DFT results

compound, space group, theory, surface energy σ [J m⁻²]
ordered FeGa0.2Al0.8(1 1 1) surface, No. 123, DFT-r2SCAN, 1.90
P4O7Se(0 1 -1) surface, No. 2, r2SCAN+D4, 0.11